Crystal	Symmetry	Case	Theory	Remark	Formation enthalpy [eV atom⁻¹]
Co$_8$Ni$_3$	#12	-	r2SCAN+rVV10	doubtful: it includes the strain energy of another functional's geometry	-0.02
WPd$_8$	#139	-	LDA	doubtful: it includes the strain energy of another functional's geometry	-0.12
ZrIrNiAl	#216	-	BEEF-vdW	doubtful: it includes the strain energy of another functional's geometry	-0.76
InGaNb$_2$O$_8$	#3	-	PBEsol	-	-2.38
Cd$_3$S$_2$Te	#43	-	PBEsol	-	-0.53
Ca$_4$Ag$_2$Ga	#166	-	SevenNet-0 (machine-learned potential)	-	-0.34
Cu$_2$VS$_4$	#111	-	LDA	-	-0.63
OsTlOCl$_4$	#12	sheet, 1 monolayer	SevenNet-0 (machine-learned potential)	doubtful: it includes the strain energy of another functional's geometry	-0.91